Simulation summary

cubic diamond (carbon), W substitutional (WC), charge 0, spin 1, about Td symmetry, nucleus: C with 4 C at 1.54 to 1.56 Å, 2.96 Å from the atom with the most spin, mean of 12 alike by DFT-HSE06 → isotropic ¹³C hyperfine coupling a 0.24 MHz, axial ¹³C hyperfine coupling b (A∥ = a + 2b) 0.66 MHz, net spin on the atom (in its Voronoi cell) 0.004 electrons, net p spin on the atom (in its PAW sphere) -0.001 electrons
Si₀.₅Ge₀.₅(100) with Si–Ge heterodimers capped by OH at Si and H at Ge, on alternate sides of the row, etch step (*GeH)(*Si)2Si(OH) + HBr(g) → (*Si)2SiBr(OH) + *GeH2 (HBr breaking the Si-Ge dimer bond), at a site where one Si atom starts bonded to O at 1.66, Si at 2.35, Si at 2.37, Ge at 2.47 Å, 1.22 nm² cell by ωB97M-V//r²SCAN+rVV10 (remark: not checked against measurements; one random arrangement of the alloy) → reaction energy (from the separated reactants to the product) -1.21 eV